First-principles data

Compound	Space group	Case	Method	Remark	Result
NbSeTe	No. 160	two-dimensional (2D) nanosheet, 3 layers	rVV10	doubtful	workfunction 5.4 eV
Rb2NiH4	-	(100) film, about 9 Å thick (on the ordered crystal's own axes), with F for the outermost H	HSE06	-	E_vac − E_VBM 5.3 eV